{"formula": "Ca₂Bi₃ intermetallic", "sg": "#71", "xc": "DFT (PBEsol)", "D_calc [g/cc]": 7.497, "avg. NN distance rNN [Å]": 3.250, "cell length a [Å]": 4.362, "b lattice parameter [Å]": 7.969, "c-axis length [Å]": 9.012, "average nearest-neighbor distance at the 8-coordinate Ca site [Å]": 3.376}
{"formula": "ScRhZnCd3", "sg": "R3m", "xc": "hybrid DFT (HSE06)", "D_calc [g/cc]": 8.345, "avg. NN distance rNN [Å]": 2.770, "cell length a [Å]": 5.468, "c-axis length [Å]": 12.69, "average distance from Zn to its 6 nearest neighbors [Å]": 2.639, "average distance from Cd to its 6 nearest neighbors [Å]": 2.702}
{"formula": "Ni₅PtB₆ (nickel platinum boride)", "sg": "#8", "xc": "DFT (r2SCAN)", "D_calc [g/cc]": 8.328, "avg. NN distance rNN [Å]": 1.911, "cell length a [Å]": 4.853, "b lattice parameter [Å]": 8.405, "c-axis length [Å]": 5.646, "conventional unit cell angle β [degrees]": 106.6}
{"formula": "BP", "sg": "P63/mmc", "xc": "DFT (r2SCAN)", "D_calc [g/cc]": 3.361, "avg. NN distance rNN [Å]": 2.177, "cell length a [Å]": 3.063, "c-axis length [Å]": 5.083, "shortest B–X distance (X any atom) [Å]": 2.177, "experiment": "BP (sphalerite, F-43m): density 2.9 g/cm³ (low-temperature form)"}